PBE run on CrNbTa2P4 (space group Pmm2, No. 25), 1:1 superlattice finished: avg. distance from Cr to its 6 NNs = 2.423 angstrom